DFT results

nickel monoaluminide (Pm-3m, no. 221), sodium diffusion by exchange with a vacancy, on Al's site, paired with a vacancy of Al, rich limits set by the pure elements or spontaneous vacancies, ignoring other compounds by PBEsol on r²SCAN geometries (remark: the same calculation in r2SCAN missed its lab check; an upper bound; diffusion in real samples may be far faster) => activation energy of diffusion with equilibrium vacancies (Ni-rich) 2.80 eV, activation energy of diffusion with equilibrium vacancies (Al-rich) 3.91 eV